Calculated properties

r2SCAN+rVV10 with HSE06 band edges predicts that Ta3N5(001) [Cmcm] covered by La2O3(0001) [P-3m1] has a valence offset (film less substrate) of -1.12 eV and a conduction offset (film less substrate) of 1.92 eV.
r2SCAN+rVV10 with HSE06 band edges predicts that BaO(100) [Fm-3m] covered by MgF2(110) [P4_2/mnm] has a valence offset (film less substrate) of -5.62 eV and a conduction offset (film less substrate) of 0.787 eV.
r2SCAN+rVV10 with HSE06 band edges gives Fm-3m PbSe(100) on P4mm BaTiO3(100) a valence offset (film less substrate) of 2.73 eV and a conduction offset (film less substrate) of -0.242 eV.
r2SCAN+rVV10 with HSE06 band edges gives BaNiF6(10-10) [R-3m] covered by HfO2(001) [P4_2/nmc] a valence offset (film less substrate) of 2.27 eV and a conduction offset (film less substrate) of 4.59 eV.